Simulation summary

PET-OMat-S (machine-learned potential) run on trigonal In2Sc3YN6 [#156], under biaxial strain of +4.5% in the (10-10) plane finished: lowest optical phonon frequency at Γ (imaginary shown as negative) = 41.37 cm-1
r2SCAN+rVV10 run on monoclinic CdPb2O2I2 [#12] finished: lowest optical phonon frequency at Γ (imaginary shown as negative) = 48.94 cm-1
DFT-r2SCAN run on tetragonal Zn3Ti2Hf [#123] finished: lowest optical phonon frequency at Γ (imaginary shown as negative) = 100.6 cm-1
DFT-HSE06 run on Sc4As3S [Cmmm], on the lattice of Sc4As3Se finished: lowest optical phonon frequency at Γ (imaginary shown as negative) = 111.4 cm-1
DFT-PBEsol run on RuWO5 [I4mm] finished: lowest optical phonon frequency at Γ (imaginary shown as negative) = -154.4 cm-1
DFT-r2SCAN run on SC16 GaAs [#205], [001] axis strained uniaxially by +2% finished: lowest optical phonon frequency at Γ (imaginary shown as negative) = 71.02 cm-1
DFT-PBEsol run on HfSc3Ta4Ga4 [I4mm] finished: lowest optical phonon frequency at Γ (imaginary shown as negative) = 51.87 cm-1
DFT-r2SCAN run on hexagonal GaPtLi [#194], using the ZrPtGa cell parameters finished: lowest optical phonon frequency at Γ (imaginary shown as negative) = -90.14 cm-1
rVV10 run on trigonal Mn2TiS6 [#164] finished: lowest optical phonon frequency at Γ (imaginary shown as negative) = 31.21 cm-1
MACE-MPA-0 (machine-learned potential) run on α-NiS [P63/mmc] finished: lowest optical phonon frequency at Γ (imaginary shown as negative) = 72.30 cm-1
DFT-HSE06 run on tetragonal GaAu2Y3 [#123] finished: lowest optical phonon frequency at Γ (imaginary shown as negative) = 48.04 cm-1
MACE-MPA-0 (machine-learned potential) run on hexagonal Ta3B2S [#194] finished: lowest optical phonon frequency at Γ (imaginary shown as negative) = 50.33 cm-1